| Crystal | Space group | Case | Functional | Remark | Result |
|---|---|---|---|---|---|
| Al1 Cu1 Y1 | C2/m | - | r²SCAN | - | density of states within about 0.2 eV of the Fermi energy 0.571 states/eV per atom; ħω_p (directional average) 4.002 eV; orientationally averaged ρλ figure of merit 14.60 10⁻¹⁶ Ω m² |
| Cl1 N2 Sr2 | C2/c | -3% biaxial strain in the (001) plane, other dimensions held | r²SCAN-L | - | density of states within about 0.2 eV of the Fermi energy 0.437 states/eV per atom |
| Mo1 Nb1 P3 V1 | R3 | -1.6% biaxial strain in the (0001) plane | r²SCAN | - | density of states within about 0.2 eV of the Fermi energy 0.492 states/eV per atom; ΔE vs. the undeformed cell 6.793 meV per atom; ⟨σ∥⟩ (tension positive) -4.671 GPa |
| ordered CGe0.5Si3.5 | R3m | - | AM05 | - | density of states within about 0.2 eV of the Fermi energy 0.131 states/eV per atom |
| α-WP2 | - | -3% uniaxial strain along [100] | SG4 | - | density of states within about 0.2 eV of the Fermi energy 0.261 states/eV per atom; ΔE vs. the undeformed cell 17.92 meV per atom; σ_uniaxial (tensile > 0) -13.53 GPa |
| B2 Rh3 Sc1 | P6/mmm | +1.5% shear strain between [0001] and [1-100] | GGA-PBEsol | - | density of states within about 0.2 eV of the Fermi energy 0.436 states/eV per atom; ΔE vs. the undeformed cell 1.015 meV per atom; stress in shear 1.752 GPa |
| Sc3C | P63/mcm | on the lattice of Sc3O | r²SCAN | - | density of states within about 0.2 eV of the Fermi energy 1.304 states/eV per atom |
| Ge2 La1 Pd1 Si1 | I4mm | - | GGA-PBEsol | - | density of states within about 0.2 eV of the Fermi energy 0.263 states/eV per atom; modulus of rigidity (Hill average) 47.30 GPa; isotropic Young's modulus in the Voigt–Reuss–Hill (VRH) scheme 123.5 GPa; single-crystal elastic constant C11 162.7 GPa; single-crystal elastic constant C12 77.36 GPa; single-crystal elastic constant C13 80.89 GPa |
| LiNi2P2 | I4/mmm | +4.5% biaxial strain in the (001) plane | r²SCAN | - | density of states within about 0.2 eV of the Fermi energy 0.491 states/eV per atom; ΔE vs. the undeformed cell 30.93 meV per atom; ⟨σ∥⟩ (tension positive) 8.063 GPa |
| CaSr3Zn2 | P4mm | - | GGA-PBEsol | - | density of states within about 0.2 eV of the Fermi energy 0.779 states/eV per atom; modulus of rigidity (Hill average) 15.16 GPa; isotropic Young's modulus in the Voigt–Reuss–Hill (VRH) scheme 36.90 GPa; single-crystal elastic constant C11 46.21 GPa; single-crystal elastic constant C12 8.89 GPa; single-crystal elastic constant C13 13.15 GPa |
| ordered In0.5Ga0.5Sb | Pmm2 | - | TASK | - | density of states within about 0.2 eV of the Fermi energy 0.329 states/eV per atom; average vF 11.88 10⁵ m/s |
| SrZnSi | I41md | - | HSE | - | density of states within about 0.2 eV of the Fermi energy 0.323 states/eV per atom |
| C1 Hf1 S1 Ta1 | P-6m2 | - | HISS | - | density of states within about 0.2 eV of the Fermi energy 0.268 states/eV per atom |
| Ag1 Cu1 Zn4 | P4/mmm | - | GGA-PBEsol | - | density of states within about 0.2 eV of the Fermi energy 0.328 states/eV per atom |
| Cr1 Ti1 V2 | P4/mmm | - | MS0 | - | density of states within about 0.2 eV of the Fermi energy 1.403 states/eV per atom; average vF 2.995 10⁵ m/s |
| Au1 Ga1 Mg1 Y1 | F-43m | +2% uniaxial strain along [110] | TM | doubtful | density of states within about 0.2 eV of the Fermi energy 0.337 states/eV per atom; average vF 8.090 10⁵ m/s |
| In1 Nd1 O1 Se2 | P4/nmm | at 3 GPa | PBEsol+SOC | - | density of states within about 0.2 eV of the Fermi energy 1.173 states/eV per atom; maximum local spin moment 2.726 μ_B; highest atom-resolved orbital moment mL in absolute value 2.120 μ_B |
| L12 Ni3Ge | - | +1.6% uniaxial strain along [111] | HSE | - | density of states within about 0.2 eV of the Fermi energy 0.358 states/eV per atom; average vF 1.845 10⁵ m/s; ΔE vs. the undeformed cell 2.482 meV per atom; σ_uniaxial (tensile > 0) 4.440 GPa |
| Ag3 Mo1 Ru3 W1 | Amm2 | - | r²SCAN | - | density of states within about 0.2 eV of the Fermi energy 0.572 states/eV per atom |
| V4Mo3W | Fmmm | - | r²SCAN+rVV10 | - | density of states within about 0.2 eV of the Fermi energy 0.892 states/eV per atom |
| Ni3 Sn1 | P6_3/mmc | - | GGA-PBEsol | - | density of states within about 0.2 eV of the Fermi energy 0.586 states/eV per atom |
| Ag1 La1 Mg1 Na1 | F-43m | on the lattice of CaMgLaAg | WC | - | density of states within about 0.2 eV of the Fermi energy 1.014 states/eV per atom; average vF 3.123 10⁵ m/s |
| Au5 Cd1 | P-62m | - | TM | - | density of states within about 0.2 eV of the Fermi energy 0.280 states/eV per atom |
| Mn6 N1 | P-31m | +1.6% biaxial strain in the (0001) plane | WC | - | density of states within about 0.2 eV of the Fermi energy 1.093 states/eV per atom |